{"formula": "tetragonal Cu-In-Al compound Cu₁₅InAl₄", "sg": "P4/mmm, No. 123", "xc": "r2SCAN", "nearest-neighbour Cu–Al distance [Å]": 2.56, "dNN(Cu–Cu) [Å]": 2.56, "nearest-neighbour Cu–In distance [Å]": 2.61}